We ran r²SCAN on an Re atom occupying an Ta site in amorphous Ta50N32O18 (arithmetic mean over sites) (remark: not checked against measurements; a learned potential made the glass; sites were chosen for an easy hop of the host's atom) and found that its migration barrier into a neighboring Ta vacancy is 1.95 eV.
When an Pt atom occupying an Ta site in amorphous Ta50C25N25 (arithmetic mean over sites) is calculated with RPBE on r2SCAN geometries (remark: not checked against measurements; a learned potential made the glass; some hops end in hardly any well; sites were chosen for an easy hop of the host's atom), the migration barrier into a neighboring Ta vacancy is 0.56 eV.
We ran r²SCAN on an Zn atom occupying an Ta site in amorphous Ru37Ta37N26 (arithmetic mean over sites) (remark: not checked against measurements; a learned potential made the glass; other atoms move most in some hops; only 2 sites gave a value; sites were chosen for an easy hop of the host's atom) and found that its migration barrier into a neighboring Ta vacancy is 0.34 eV and its activation energy of the vacancy hop relative to that of Ta itself (difference in barriers minus vacancy binding) is -0.78 eV.
When an Bi atom occupying an Ta site in amorphous Ru37Ta37N26 (arithmetic mean over sites) is calculated with RPBE on r2SCAN geometries (remark: not checked against measurements; a learned potential made the glass; only 2 sites gave a value; sites were chosen for an easy hop of the host's atom), the migration barrier into a neighboring Ta vacancy is 0.65 eV.